compound	case	functional	remark	ΔE_B(Ga 2p) with respect to the pristine-film Ga average [eV]
low-density a-InGaZnO4 (ρ = 4.75 g/cm³)	Ga atom (neighbours O at 1.81, 1.84 and 1.92 Å; H at 1.63 Å; nearest metal Zn at 2.95 Å; 1.63 Å from the defect) at an O vacancy holding one H (charge +1; as H on metal; the missing O was bonded to 2 Ga and 1 Zn; nearest metals Zn at 2.0 Å, Ga at 2.5 Å, Ga at 3.3 Å, In at 3.6 Å and In at 3.7 Å)	r2SCAN ΔSCF	not checked against measurements; a learned potential made the glass; includes a lasting rearrangement of the glass; without the cell's charged background, about 0.2 eV higher per unit of positive charge	0.48